DFT results

According to transition-state theory on RPBE with r2SCAN+rVV10's prefactor, a single Cu adatom on the Cu_0.75Ga_0.25 surface alloy on Cu(100) (alloyed in the top layer only) (remark: not checked against measurements; the added element's arrangement is assumed) has a hop frequency per pathway in the easiest direction at 25 °C of 17000 s⁻¹, a hop frequency per pathway in the easiest direction at 100 °C of 790000 s⁻¹, a hop frequency per pathway in the easiest direction at 250 °C of 6.4e+07 s⁻¹ and a hop frequency per pathway in the easiest direction at 400 °C of 7.4e+08 s⁻¹. At the transition-state theory on r2SCAN+rVV10 level, a single Cu adatom on the Ta(110) surface whose outermost layer is one-quarter Pd (remark: not checked against measurements; the added element's arrangement is assumed) shows a hop frequency per pathway in the easiest direction at 25 °C of 150000 s⁻¹, a hop frequency per pathway in the easiest direction at 100 °C of 4.1e+06 s⁻¹, a hop frequency per pathway in the easiest direction at 250 °C of 1.8e+08 s⁻¹ and a hop frequency per pathway in the easiest direction at 400 °C of 1.4e+09 s⁻¹.